DFT results

Compound & Functional & Remark & Adatom–Ru bond length (shortest) at the most stable site [angstrom] & Vertical distance above the outermost atom of the clean surface, at the minimum-energy site [angstrom] & Atoms-in-molecules (AIM) charge at the lowest-energy site [e] & abs(μ_spin) on the adatom (Hirshfeld, lowest site) [μB] \\
\hline
lone Ru adatom on an Co-doped Ru(0001) surface (1/4 of top-layer sites substituted) & DFT-PBEsol & the added element's arrangement is assumed & 2.35 & 1.67 & -0.05 & 0.02 \\